Computed values

At the LAK on r²SCAN geometries level, an O atom (bonded to 1 Ga and 3 Zn at 1.91 to 2.23 Å) in amorphous oxide of Ga and Zn in the atomic ratio 2:1 (defect-free, quenched sample 3) (remark: such values missed their lab check; a learned potential made the glass) shows a ¹⁷O NMR quadrupolar coupling parameter C_Q of 2.81 MHz.

At the r2SCAN meta-GGA level, dissolved Hf in Ti2N in P42/mnm (rich limits set by the pure elements or spontaneous vacancies, ignoring other compounds) (remark: this method missed its lab check) shows a Q (V_Ti mechanism, equilibrium, Ti-rich, from the most stable site) of 6.14 eV and an activation energy for Ti-vacancy-mediated diffusion at equilibrium under N-rich conditions, referenced to the most stable site of 3.94 eV.

At the rev-vdW-DF2 level, CO2(ads) → CO(ads) + O(ads) on Ir(211) at an O precoverage of 5.5 nm⁻² (1.09 nm² cell) (remark: this method missed its lab check on clean surfaces' barriers; it binds differently on the clean surface) shows a coverage-induced shift of the transition-state energy from its clean-surface value, both relative to the gas phase of 0.80 eV.

At the DFT (PBEsol) level, the band of the Si-O stretch of O bonded to Hf and Si (mixed with the rock of CH3 bonded to C; one mode per cell) at the reacting site after the step O-HfCl3* + iPrOH → O-HfCl2(OiPr)* + HCl (earlier: HfCl4 binds at O-H and loses Cl as HCl) on (101) surface of α-cristobalite SiO2 with 4.9 Q³ silanols/nm² (1.6 nm² cell) (remark: such values missed their lab check in r2SCAN+rVV10; another conformer than in r2SCAN+rVV10; the product may have lower forms) shows a harmonic normal-mode frequency of 1028 cm^-1.